| crystal | symmetry | system | theory | remark | result |
|---|---|---|---|---|---|
| amorphous In-Ga-Zn-O (In:Ga:Zn = 1:2:1) | - | O atom (bonded to 1 In, 1 Ga and 1 Zn; 3.29 Å from the defect) at interstitial H (charge +1; as a hydroxyl; nearest metals Ga at 2.3 Å, In at 2.6 Å, Ga at 2.8 Å, Ga at 2.8 Å and Ga at 2.9 Å) | r2SCAN meta-GGA | such values missed their lab check; a learned potential made the glass | C_Q (e²qQ/h) of ¹⁷O 5.23 MHz; ηQ 0.73 |
| amorphous In-Ga mixed oxide with a molar In-to-Ga ratio of 1:1 | - | O atom (of a hydroxyl; neighbours Ga at 1.94 Å (which has 4 O), In at 2.28 Å (6 O), In at 2.40 Å (4 O); H at 1.004 Å; 1.0 Å from the defect) at interstitial H (charge -1; as a hydroxyl; nearest metals Ga at 2.3 Å, Ga at 2.6 Å, In at 2.6 Å, Ga at 2.6 Å and In at 2.7 Å) | LAK on r²SCAN geometries | such values missed their lab check; a learned potential made the glass; metals trap two of the electrons, and in HSE06 such forms are almost never as stable as charge +1; includes a lasting rearrangement of the glass; the sign means little, as η is near 1 | C_Q (e²qQ/h) of ¹⁷O -4.35 MHz; ηQ 0.81 |
| zircon-type hafnium(IV) silicate | - | B_Si–H_i, charge +1, spin 1/2, about C1 symmetry, nucleus: H with 1 O at 0.98 Å and 1 Hf at 2.55 Å, part of the defect, 2.71 Å from the atom with the most spin | DD-PBE0 on HSE06 geometries | - | ¹H isotropic hyperfine coupling constant 0.22 MHz; T(¹H) (A∥ = A_iso + 2T) 3.25 MHz; net unpaired spin inside the atomic Voronoi polyhedron -0.001 electrons |
| (101)-oriented alpha-cristobalite SiO2 with a silanol number of 4.9 OH/nm2 (all single silanols) | - | reaction O-W(NtBu)2(NMe2)* + H2S → O-W(NtBu)2(SH)* + HNMe2 (co-reactant's ligand exchange; following O-H* + W(NtBu)2(NMe2)2 → O-W(NtBu)2(NMe2)* + HNMe2; the grafted W is bonded to one O of the surface), in-plane supercell area of 1.63 nm² | transition-state theory on HSE06-D3(BJ)//r²SCAN+rVV10 | r2SCAN+rVV10 missed its lab check on barriers; a lower path may exist | log10(k/s⁻¹) from the adsorbed state at 300 °C 2.8; log10(k/s⁻¹) from the adsorbed state at 400 °C 4.2 |
| breaking of the Si-N bond of the SiN_x model cluster Si(NHSiH3)2(NH2)-NHSiH3 by the H3PO4/H3O⁺ pair in water | - | 1 M pre-complexed etchant, +3 explicit H2O, associative route | B3LYP-D4/C-PCM | this method missed its lab check; ωB97M-V's Si-N barriers are far below those from measured etch rates | Gibbs free energy at 25 °C of the upper point relative to the lower point (points taken from the ωB97M-V barrier) 50.9 kJ mol⁻¹ |
| amorphous Ga-Zn mixed oxide with a molar Ga-to-Zn ratio of 1:1 | - | Ga atom (neighbours O at 1.81, 1.88, 1.89, 2.04 and 2.08 Å; nearest metal Ga at 2.87 Å; 4.92 Å from the defect) at an O vacancy holding one H (charge 0; as H on metal; the missing O was bonded to 2 Ga and 1 Zn; nearest metals Ga at 1.7 Å, Ga at 1.9 Å, Zn at 2.3 Å, Zn at 3.0 Å and Zn at 3.3 Å) | LAK on r²SCAN geometries | a learned potential made the glass; it may ionize in a larger cell; this form is never the stable one in HSE06 | l = 0 component of the spin population in the atom's PAW augmentation sphere 0.008 electrons; p contribution to the atom's net spin in its projector augmented-wave (PAW) sphere 0.006 electrons; nd↑ − nd↓ in the atom's PAW sphere 0.001 electrons |
| CH4 adsorbed on Ge(100)-(2×1), with one SH and one H on each dimer, and every SH on the same side of the row | - | coverage 0.78 per nm², intact | RPBE-D3//r²SCAN+rVV10 | not checked against measurements | adsorption energy (negative if bound) -0.14 eV |
| 7-cation-layer free-standing (0001) slab of hexagonal wurtzite ZnO (P63mc) | - | 2×2 cell, 2 OH⁻ on the positive face and 2 H⁺ on the negative face, 1 Be substituting Zn per 36 Å² cell, dopants in the outermost cation layer of the negative face | PBEsol on r²SCAN+rVV10 geometries | not checked against measurements | solution energy (taking up wurtzite BeO and giving off wurtzite ZnO) 0.405 eV per Be |
| NH2/NH-terminated β-Si3N4(0001) (6.0 NH2 nm⁻², 6.0 NH nm⁻²) | - | reaction Fe(CO)5 → Fe(CO)4* + CO (neutral ligand's displacement), A = 1.50 nm² per surface cell | transition-state theory on r²SCAN+rVV10 | not checked against measurements | decadic logarithm of the rate per available site in 1/s, from the gas phase over the barrier, at 1 Torr and 100 °C -14.4; decadic logarithm of the rate per available site in 1/s, from the gas phase over the barrier, at 1 Torr and 200 °C -11.1; decadic logarithm of the rate per available site in 1/s, from the gas phase over the barrier, at 1 Torr and 300 °C -8.9; decadic logarithm of the rate per available site in 1/s, from the gas phase over the barrier, at 1 Torr and 400 °C -7.3; log10(k/s⁻¹) from the adsorbed state at 100 °C -7.7; log10(k/s⁻¹) from the adsorbed state at 200 °C -3.3 |
| reaction Al(N(CH3)2)3* → Al(N(CH3)2)2* + N(CH3)2* on Al-terminated RuAl(100) precovered with 16.1 O per nm² | - | in-plane cell area 1.61 nm² | rev-vdW-DF2 | this method missed its lab check on clean surfaces' barriers; the surface itself rearranges; the layer rearranges into a lower form than its reference; counts from the reactant's rearranged layer; the top may be too high, as its layer is in a higher form than the reactant's; may include a further rebuilding of the surface; only an estimate, as no saddle converged | activation energy (Ea) relative to the adsorbed reactant state 1.65 eV |
| regular germanium-germanium bond near the interface of GeO2 with (001) germanium (structural model 2) | - | 0.0 Å into the Ge from interface 1, at a site bonded to 3 Ge + 1 O | TASK | one site in one model; shallow levels aren't counted | q for all EF within the Ge band gap 0.00 e |
| CuAl2 (θ phase) (211) twin boundary with W on Cu sites | - | solute on the Cu site 3.1 Å away from the interface plane, boundary area of 0.74 nm² per solute atom | r2SCAN meta-GGA | not checked against measurements | segregation energy E_seg (zero: solute substituting in bulk CuAl2, negative: bound) -0.24 eV |
| the reaction Ir(CH2CHCH2)3* → Ir(CH2CHCH2)2(CH2CHCH)* + H* on Ir(111) precovered with 7.4 O per nm² | - | 1.61 nm² cell | optB88-vdW//rev-vdW-DF2 | the same calculation in rev-vdW-DF2 missed its lab check on clean surfaces' barriers; the barrier may be too low, as DFT didn't follow the whole path; any barrier to entering the layer is left out | TS energy vs. gas-phase reactant -0.47 eV |
| amorphous In-Zn oxide (In:Zn = 2:1) | - | O atom (bonded to 3 In and 1 Zn; 3.56 Å from the defect) at an O vacancy (charge +2; the missing O was bonded to 1 In and 3 Zn; nearest metals Zn at 1.9 Å, Zn at 2.3 Å, Zn at 2.4 Å, In at 2.5 Å and In at 3.3 Å) | r2SCAN meta-GGA | not checked against measurements; a learned potential made the glass; without the cell's charged background, about 0.2 eV higher per unit of positive charge; with the core hole its sign may differ | initial-state O 1s core-level shift (CLS) from the mean O binding energy in the defect-free film 0.06 eV; initial-state O 1s core-level binding energy shift relative to the same atom in the defect-free structure -0.09 eV |
| AlIr | Pm-3m | K diffusing by the vacancy mechanism, on the Al sublattice, in a pair with one Al vacancy | r2SCAN meta-GGA | - | Bader charge of K in the lowest-energy configuration 0.52 e; m_K, lowest-energy state 0 μB; ΔV_rel (ground state) 3.1 Å3; shortest K–Ir interatomic distance in the most stable configuration 2.73 Å; shortest K–Al interatomic distance in the most stable configuration 2.99 Å |
| V_O in a-In-Hf-O (In:Hf = 5:1) | - | mean over 5 sampled sites, local environment of O: 3 In + 1 Hf | HSE06 hybrid DFT | a learned potential made the glass; not checked against measurements; the RPA puts such levels lower in energy; leaves out sites that trap nothing; some of its traps are shallow in r2SCAN, and may ionise in a larger cell | Ec − Et(+2/0), both charges kept at one site -0.23 eV |
| V_O defect in the interface region of HfSiO4 on Si(001) | - | 7.1 Å into the amorphous HfSiO4 from interface 1, the upper (001) face of Si against HfSiO4, total charge 0, reaction: the O vacancy + H2 → 2 H on its cations | HSE06 hybrid DFT | one path at one site in one model; not checked against measurements | Ea,fwd 0.68 eV; reverse barrier 1.15 eV; ΔE = E_final − E_initial -0.47 eV |
| GaN(0001), with three F for every four top Ga atoms | - | ligand transfer F* + Hacac → acac* + HF, which hands acac to a top Ga atom (originally bonded to 3 N and 3 F), 1.40 nm² cell | r²SCAN+rVV10 | not checked against measurements; other bonds change too; the polar slab has an unscreened field | reaction energy from the most stable bound state found to the separated products 1.56 eV |
| restructured C54 TiSi2(001) with 7.7 Cl nm⁻² adsorbed on the initially bare surface | - | removal of one surface atom as SiCl4(g), surface area of 1.57 nm² per cell | RPBE//r²SCAN+rVV10 | not checked against measurements; a rebuilt layer, which a real surface needn't reach; an upper bound | energy cost of removal at the easiest site found, with any ligands abstracted from the surface 0.54 eV |
| gas-phase dissociation MoO2H(iPr-amd)⁻ → MoO2(iPr-amd) + H⁻ | - | iPr-amd: N,N'-diisopropylacetamidinato | ωB97M-V//ωB97X-D3(BJ) | not checked against measurements | energy change on dissociation at 0 K 2.71 eV |
| amorphous Al2O3 between W(110) electrodes with 6.2 more O per nm² | - | W atom (bonded to 1 H at 1.76 Å and 10 W at 2.62 to 3.21 Å; bonded to the added H; in the electrode's outer plane) at H on O's site (1.5 Å into the amorphous Al2O3 from the electrode's outer plane) in a stack | r2SCAN meta-GGA | one small model of the interface; the stack has a lower, rebuilt form; includes a wider rearrangement of the stack; atoms move off their sites | W Bader charge (ground state) 0.23 e |
| rock salt magnesium monoxide | - | point defect Hg_Mg, charge +1, spin 1/2, about D4h symmetry, nucleus: O with 5 Mg at 2.09 to 2.17 Å and 1 Hg at 2.17 Å, 2.17 Å from the atom with the most spin, mean of 4 alike | r²SCAN on HSE06 geometries | - | eQV_zz/h at the ¹⁷O nucleus -5.56 MHz; net unpaired spin inside the atomic Voronoi polyhedron 0.175 electrons |
| bare Cu(110) surface | - | surface Cu atom (bonded to 7 Cu, and to Cl of the adsorbate; 0.1 Å above the adsorbate-free surface's top heavy atom; one of 4 alike) beside the adsorbed product of the step MoCl5 → MoCl4* + Cl*, coverage = 0.93/nm2 | PBEsol ΔSCF on r²SCAN+rVV10 geometries | its lab check passed, but had no case like this; the product may have lower forms | binding energy of the Cu 2p3/2 photoemission line (zero at the Fermi level, calibrated using one measured line) 932.43 eV; EB(Cu 2p3/2) − EB(substrate Cu 2p3/2) -0.38 eV |
| cleavage of the B–N bond between B(NH2)2 and NHB(NH2)2 by HF and H3O⁺ (aq), cluster model of BN | - | 1 M pre-complexed etchant, +3 explicit H2O, associative route | ωB97M-V/C-PCM//B3LYP-D4 | this method missed its lab check; in ωB97M-V/SMD it lies below a neighboring minimum, so is no barrier from that side | ΔG(TS3, H transfer) vs. separated reactants at 25 °C -61.1 kJ mol⁻¹; ΔG(TS4) vs. separated reactants (H transfer, 25 °C) -64.0 kJ mol⁻¹ |